Simulation summary

At the DFT-PBEsol level, a (1 0 0) slab of orthorhombic zinc oxide (ZnO) (Pnma, #62) (film thickness 19.8 Å) shows an E_vac − E_VBM of 5.97 eV. In the lab, ZnO (P63mc) shows an ionisation energy of 7.82 eV (photoemission threshold).
At the WC level, a (0 1 0) slab of monoclinic Cs2Al2P2S (C2/m, #12) (film thickness 5.9 Å) shows an E_vac − E_VBM of 3.73 eV.
At the DFT-r2SCAN level, the (010) surface of Cs2AgCuO4 (Amm2) (7.8 Å film) shows an E_vac − E_VBM of 3.87 eV.
According to AM05, a (1 0 0) slab of tetragonal In4AlP3Sb2 (I-4m2, #119) (film thickness 8.6 Å) has an E_vac − E_VBM of 4.54 eV.